DFT results

Formula	Symmetry	Theory	Result
BaCaBiBr	R-3m, rhombohedral	r2SCAN	Eg (r2SCAN, no SOC) 2.21 eV
C17H14N4S	P21	r2SCAN+rVV10	energy above the convex hull 225 meV/atom; E_coh per atom 5.14 eV/atom; mass density 1.43 g/cm3
Mo6GaGe	Pm-3, cubic	r2SCAN	bulk elastic modulus 248 GPa
V2RhIr9	P4/mmm, tetragonal	r2SCAN	shortest V–Ir bond length 2.65 angstrom; shortest Ir–Ir bond length 2.68 angstrom; shortest Rh–Ir bond length 2.70 angstrom
Cs3ZnI5	Pnma, orthorhombic	r2SCAN+rVV10	shortest Zn–I bond length 2.60 angstrom; shortest Cs–I bond length 3.73 angstrom
Mn2VGe	P4/mmm, tetragonal	r2SCAN	bulk elastic modulus 94 GPa
YPt2Si	Cmcm, orthorhombic	r2SCAN	calculated band gap 0.00 eV
TaNbW2S8	Pmm2	r2SCAN+rVV10	Ta 5d partial density of states at the Fermi level per eV per Ta atom 0.83; Nb 4d partial density of states at the Fermi level per eV per Nb atom 0.94; W 5d partial density of states at the Fermi level per eV per W atom 0.74; S 3p partial density of states at the Fermi level per eV per S atom 0.12
AgNbO3	R3c, rhombohedral	r2SCAN	splitting of the top two valence bands 0.00 eV
CaLaAuSe3	Cmcm, orthorhombic	HSE06	calculated min. direct gap 1.91 eV; calculated electronic band gap Eg with SOC included 1.85 eV; calculated smallest same-k valence-to-conduction gap with SOC 1.85 eV
TiNb2Ge	Cmcm	r2SCAN	ΔHf -0.41 eV/atom
ErRu2Si2	I4/mmm, tetragonal	r2SCAN	L* (CIELAB colour) 74; a* -3; CIELAB yellow-blue coordinate b* 7; CIELAB chroma 7